Simulation summary

When the Li–S complex (Li_Al–S_N) in wurtzite AlN (charge +2, spin 3/2, about C3v symmetry, nucleus: Al with 4 N at 1.85 to 1.94 Å and 1 Li at 2.58 Å, 1.94 Å from the atom with the most spin, mean of 3 alike) is calculated with r2SCAN on HSE06 geometries (remark: the ground state is unsure; the isotropic part lacks core polarization), the isotropic component of the aluminum-27 hyperfine interaction is -8.06 MHz and the b(²⁷Al) = (A∥ − A_iso)/2 is 0.76 MHz.